Simulation summary

* Mg5MnS6 [C2/m], neutral F interstitial defect (F_i), 36 atoms per supercell, pure elements as reference: HSE06 E_form -0.7 eV
* NbWMo2C2 [P21], neutral Mo vacancy (site 1 of 2), 24-atom cell, from the pure elements: SOGGA (remark: doubtful: it includes the strain energy of another functional's geometry) E_form 3.8 eV